Compound; Space group; Case; Theory; Remark; top zone-centre optical mode [cm^-1]
Rb2LuGaBr6; R-3; -; HSE06; without LO-TO splitting; 167
SrCu2O2; I41/amd; +2% uniaxial strain along [001]; r2SCAN; without LO-TO splitting; 597
Hf3TiRh2; P4mm; -2.25% biaxial strain in the (001) plane; PBEsol; without LO-TO splitting; 273
Cd3HgS2Te2; P3m1; +2% uniaxial strain along [0001], other dimensions held; MACE-MPA-0 (machine-learned potential); without LO-TO splitting; 238
Y2GaAl; Fm-3m; -; HSE06; without LO-TO splitting; 252
MgPb3Sn2Te6; C2/m; -; PBEsol; without LO-TO splitting; 172
CdHOBr; P63mc; -; r2SCAN; without LO-TO splitting; 3712
Ba2O5I; C2; on the lattice of Sr2O5I; PBEsol; without LO-TO splitting; 680
ScCoFeGe2; I-4m2; -1.5% biaxial strain in the (001) plane; HSE06; without LO-TO splitting; 373
SrAu2Zn2; I4/mmm; -; optPBE-vdW; without LO-TO splitting; 141
L12 Ag3In; -; +2.25% shear strain between [001] and [110]; HISS; without LO-TO splitting; 150
Ru2Al2Ge; P-3m1; on the lattice of Co2Al2Ge; r2SCAN; without LO-TO splitting; 466
niobium digermanide; I4/mmm; on the lattice of WGe2; PBEsol; without LO-TO splitting; 249
Ti2ZrRh; P4/mmm; -; vdW-DF3-opt2; without LO-TO splitting; 248
CsO2F2; C2/m; -; AM05; without LO-TO splitting; 1555
Sc3Ru2Ga; P4/mmm; -; HSE06; without LO-TO splitting; 324
Al4BP5; R3m; -; PET-OMAD-S (machine-learned potential); without LO-TO splitting; 699
HfPtZn; Cmcm; -; HSE03; without LO-TO splitting; 221
NiAu2Zn; Pmmm; -; HSE06; without LO-TO splitting; 203
Be2Sn2PAs3; C2; +1.5% biaxial strain in the (001) plane; PET-OMAD-S (machine-learned potential); without LO-TO splitting; 539
ZrSn2SSe5; P3m1; -; rVV10; without LO-TO splitting; 281
LiInTe2; P-3m1; -; r2SCAN; without LO-TO splitting; 235
Ni4AuSn3; P4/mmm; -; PBEsol; without LO-TO splitting; 205
MgTiRhAl; F-43m; on the lattice of MgTiRhGa; PBEsol; without LO-TO splitting; 374
CdMg3S2Te2; Pm; -0.75% biaxial strain in the (001) plane; r2SCAN; without LO-TO splitting; 351
TaCoPtZn; I-4m2; -; r2SCAN; without LO-TO splitting; 219
Ti2Ag; I4/mmm; -1% uniaxial strain along [100]; EAM (force field); without LO-TO splitting; 242
SrPtO3; Cmcm; -; PBEsol; without LO-TO splitting; 621
Hf2ZrCu; P4/mmm; -; SevenNet-0 (machine-learned potential); without LO-TO splitting; 137
Hf3MoN4; I4/mmm; -; PET-OMAD-S (machine-learned potential); without LO-TO splitting; 586
CuGaSeTe; I212121; +1.6% biaxial strain in the (100) plane; PET-OMat-S+D3(BJ) (machine-learned potential); without LO-TO splitting; 221
Al2GeTe; I-42d; +0.75% shear strain between [100] and [001]; PBEsol; without LO-TO splitting; 381